Computed values

| compound | symmetry | case | method | remark | result | experiment |
|---|---|---|---|---|---|---|
| A15 V3Ge | Pm-3n, no. 223 | As atom occupying a vanadium lattice site (As_V), 1 in 24 | HISS | - | density of states N(E) averaged over approximately EF ± 0.4 eV 0.461 states/eV per atom | - |
| 3R beta-CuCNS | - | vanadium atom occupying a Cu lattice site, 25% V | LDA+U | - | net spin magnetisation per cell 4 Bohr magnetons; largest single-site spin moment (m_max) 2.834 Bohr magnetons | - |
| AgNCS | P21/m | - | r2SCAN+D3(BJ) | - | density 3.792 g cm⁻³; mean NN distance 1.600 Å; length of lattice vector a 4.121 Å; unit-cell edge length b 6.283 Å; unit-cell edge length c 5.930 Å; β (conventional cell) 108.8 deg | AgNCS (C2/c): density = 3.746 g/cm³ |
| Rb2TeO2F4 | C2/m, no. 12 | - | hybrid DFT (HSE06) | - | atomic volume 17.7 Å^3/atom | - |
| Ni3PdB2 | Fmm2, no. 42 | neutral Pd-on-Ni antisite (Pd_Ni) (site 2 of 2), 36-atom cell | DFT (r2SCAN) | - | density of states N(E) averaged over approximately EF ± 0.4 eV 0.545 states/eV per atom | - |
| Al6IrSi2(10-10) surface | P-62m, no. 189 | 11.5 Å film | hybrid DFT (HSE06) | doubtful | E_vac − EF 3.56 eV | - |
| Ga2In3Te5 | C2/m, no. 12 | neutral In-on-Te antisite (In_Te) (site 1 of 3), 30-atom cell | DFT (LDA) | - | density of states N(E) averaged over approximately EF ± 0.4 eV 0.367 states/eV per atom | - |
| AlZnY2(110) surface | Fm-3m, no. 225 | 7.5 Å film | mBEEF | doubtful | density of states N(E) averaged over approximately EF ± 0.2 eV 0.692 states/eV per atom | - |
| AgCr3O8 | P-1, no. 2 | neutral missing Cr atom (v_Cr) (6-fold site), 36-atom cell | HSE12 | - | computed largest Eg near the Fermi energy 1.448 eV; computed occupied-unoccupied gap 1.330 eV; net spin magnetisation per cell 3 Bohr magnetons; largest single-site spin moment (m_max) 2.468 Bohr magnetons | - |
| Ir2CoNi | I-4m2 | (100) surface, 3.6 Å film | HSEsol | - | computed bandgap energy 0.00 eV | - |
| Ga3Al3P4As2 | Cm | Ge substituting for Ga (site 3 of 3), 1 in 9 | PET-MAD-S 1.6+D3(BJ) (machine-learned potential) | - | substitution energy 0.90 eV | - |
| NbZrSe2Te2 | P2/m, no. 10 | Bi atom occupying a Te lattice site (Bi_Te), 1 in 8 | rVV10 | - | substitution energy 1.20 eV | - |
| Fe2ScCP | Cmcm, no. 63 | Mn atom occupying a Sc lattice site (Mn_Sc), 1 in 6 | DFT (PBEsol) | - | substitution energy 3.61 eV | - |
| Zr5Sb3 | P6_3/mcm, no. 193 | neutral Sb-on-Zr antisite (Sb_Zr) (8-fold site), 48-atom cell | HSEsol | - | density of states N(E) averaged over approximately EF ± 0.4 eV 0.656 states/eV per atom | - |
| MnSr2TeO6 | I4/m, no. 87 | - | SevenNet-0 (machine-learned potential) | not the ground state | atomic volume 13.4 Å^3/atom | - |
| In3Al5N8 | Cm | neutral N vacancy (site 5 of 8), 48-atom cell, from the pure elements | r2SCAN+D3(BJ) | - | defect formation enthalpy ΔHf 2.59 eV | - |
| ZnMg3O4 | C2/m, no. 12 | - | DD-r2SCANH | - | computed largest Eg near the Fermi energy 5.933 eV; computed occupied-unoccupied gap 5.933 eV | - |
| CuHf3 | P4/mmm, no. 123 | - | rev-vdW-DF2 | doubtful: it includes the strain energy of another functional's geometry | ΔEf -0.11 eV/atom | - |
| calcium titanate-type magnesium aluminum oxide | - | C atom occupying an O lattice site (C_O) (next to 3 Al), 2.5% C | DD-RSH-CAM | - | computed largest Eg near the Fermi energy 4.582 eV; computed occupied-unoccupied gap 4.582 eV; net spin magnetisation per cell 2 Bohr magnetons; largest single-site spin moment (m_max) 1.101 Bohr magnetons | - |
| laurionite-type BaHOCl(010) surface | - | 4.8 Å film | HSE12 | - | computed bandgap energy 6.17 eV | - |
| ZnAu4Mg3(110) surface | P4/mmm, no. 123 | 6.9 Å film | DFT (PBEsol) | - | E_vac − EF 4.26 eV | - |
| Co6MgAsP3 | P-6m2, no. 187 | - | HSE12 | - | density of states N(E) averaged over approximately EF ± 0.4 eV 0.275 states/eV per atom | - |
| VNiO4(110) surface | C2/m, no. 12 | 10.5 Å film | CHGNet 0.3.0 (machine-learned potential) | - | surface energy 0.30 J/m2 | - |
| ZnNiCoGe | F-43m, no. 216 | neutral Ge-on-Ni antisite (Ge_Ni), 32-atom cell, from the pure elements | DFT (PBEsol) | - | defect formation enthalpy ΔHf 2.54 eV | - |
| Bi3Mg2Sr4P | Cm, no. 8 | - | hybrid DFT (HSE06) | - | computed bandgap energy 0.95 eV | - |
| ZnNiRh4 | - | (100)-oriented slab, about 13 Å thick (on the ordered crystal's own axes), with Fe for the outermost Ni | HSE12s | - | magnetization M 1.04 μ_B/atom | - |
| AlAg | P2_1/m, no. 11 | neutral Al-on-Ag antisite (Al_Ag) (site 1 of 2), 32-atom cell | r2SCAN+rVV10 | - | density of states N(E) averaged over approximately EF ± 0.4 eV 0.231 states/eV per atom | - |
| Magnéli phase Ti6O11 | P-1 | Bi substituting for Ti (site 5 of 6), 1 in 12 | r2SCAN+D3(BJ) | - | density of states N(E) averaged over approximately EF ± 0.4 eV 0.363 states/eV per atom; spin polarisation near the Fermi level 47.73 %; net spin magnetisation per cell 2.975 Bohr magnetons; largest single-site spin moment (m_max) 0.483 Bohr magnetons | - |
| SnIn3Cu8 | Cm, no. 8 | - | hybrid DFT (HSE06) | - | density of states N(E) averaged over approximately EF ± 0.4 eV 0.161 states/eV per atom | - |
| La2W3O12 | C2/c | Cd substituting for La, 1 in 4 | hybrid DFT (HSE06) | - | length of lattice vector a 8.038 Å; unit-cell edge length b 11.90 Å; unit-cell edge length c 11.60 Å; avg. dopant–NN distance (8 neighbors) 2.567 Å; ΔV/V (per-atom volumes) -0.283 % | - |
| Al3Au2RhZrHf2(010) surface | Amm2, no. 38 | 11.6 Å film | optB88-vdW | doubtful: it includes the strain energy of another functional's geometry | surface energy 2.05 J/m2 | - |
| CdI2-type hafnium(IV) selenide | - | Ru atom occupying a Hf lattice site (Ru_Hf), 11.1% Ru | DFT (r2SCAN) | doubtful: the moment doesn't fit the electron count, so bands are partly filled on this k-mesh | net spin magnetisation per cell 1.883 Bohr magnetons; largest single-site spin moment (m_max) 1.200 Bohr magnetons | - |